crystal, symmetry, system, method, remark, formation energy ΔEf with the Fermi level at the center of the bandgap [eV]
Na2HfSi2O7, "P-1, #2", "O-site N, 2i site at (0.22, 0.61, 0.83), under the growth conditions most favorable for the defect", r2SCAN with HSE06 band edges, further charges may be stable, 1.51
Sr6SnO8, "Fm-3m, #225", "native Sn interstitial, growth conditions giving the lowest defect formation energy", r2SCAN with HSE06 band edges, further charges may be stable, -0.95
Mg2GaSbN4, "Pmn21, #31", "Mg-site Fe, atomic chemical potentials pinned by the products of host decomposition", r2SCAN with HSE06 band edges, -, 0.44
CdGeN2, Pna21, "Pr on Cd's site, in equilibrium with the phases into which the crystal would decompose", r2SCAN with HSE06 band edges, further charges may be stable, -0.20
YScO3 (yttrium scandate), "Ibca, #73", "native Sc interstitial, growth conditions giving the lowest defect formation energy", r2SCAN with HSE06 band edges, -, -1.31
Ca2LaNbO6, "Pc, #7", "Nb-site Ti, growth conditions giving the lowest defect formation energy", r2SCAN with HSE06 band edges, -, 0.11
Ag2InGaSe4, "I-4, #82", "Ga-site Mn, growth conditions giving the lowest defect formation energy", r2SCAN+rVV10 with HSE06 band edges, further charges may be stable, 0.54
K5Y2Si4O13F, "P21/m, #11", "K-site Ba, 2e position (0.3, 0.25, 0.49), grown under conditions most conducive to this defect", r2SCAN with HSE06 band edges, further charges may be stable, -0.67
ZnSnAsP, I212121, "Gd on Zn's site, in the growth that favours it most", r2SCAN with HSE06 band edges, -, 2.09
AgCuAl2S4, "I-42m, #121", "Cu-site Mn, growth conditions giving the lowest defect formation energy", r2SCAN with HSE06 band edges, -, 0.61
TiSi2O6, "C2/c, #15", "Ti-site Nb, growth conditions giving the lowest defect formation energy", r2SCAN with HSE06 band edges, -, -0.88
HfSnO4, "Cmmm, #65", "Hf-site Nb, growth conditions giving the lowest defect formation energy", r2SCAN with HSE06 band edges, further charges may be stable, -0.96
BaAl4O7, Pnma, "interstitial Al, in the growth that favours it most", r2SCAN with HSE06 band edges, further charges may be stable, -0.97
Nb2O5, P1, "W on Nb's site, site 1a at 0.71 0.47 0.0, in the growth that favours it most", r2SCAN with HSE06 band edges, further charges may be stable, -1.35
BaLa2PtO5, "P4/mbm, #127", "Ba on the La site, growth conditions giving the lowest defect formation energy", r2SCAN with HSE06 band edges, further charges may be stable, -0.65
ordered BaSe0.8S0.2, "Immm, #71", "native Se interstitial, growth conditions giving the lowest defect formation energy", r2SCAN+rVV10 with HSE06 band edges, -, 0.95
Sn3GeO8, Immm, "interstitial Ge, in the growth that favours it most", r2SCAN with HSE06 band edges, further charges may be stable, -0.74
rhombohedral lanthanum oxyfluoride, -, "F on the O site, growth conditions giving the lowest defect formation energy", r2SCAN with HSE06 band edges, -, -1.66
NaBa3TaO6, R-3c, "Na on Ta's site, in the growth that favours it most", r2SCAN with HSE06 band edges, -, 0.13
AlF3 (aluminum fluoride), "Cmcm, #63", "Al-site Ti, defect on 8d at 0.25, 0.25, 0, under the growth conditions where it forms most easily", r2SCAN with HSE06 band edges, -, 0.26
HfW2O8, P213, "Nb on W's site, site 4a at 0.85 0.85 0.85, in the growth that favours it most", r2SCAN with HSE06 band edges, further charges may be stable, 0.95
Ca4Bi2O, I4/mmm, "Tm on Ca's site, site 4c at 0 0.5 0, in the growth that favours it most", r2SCAN+rVV10 with HSE06 band edges, further charges may be stable, 0.04
Sr6Y2Ga4O15, C2, "Mg on Ga's site, site 4c at 0.19 0.07 0.76, in the growth that favours it most", r2SCAN with HSE06 band edges, -, 0.41
baddeleyite-type hafnium oxide, -, "Hf-site Bi, growth conditions giving the lowest defect formation energy", r2SCAN with HSE06 band edges, further charges may be stable, 0.67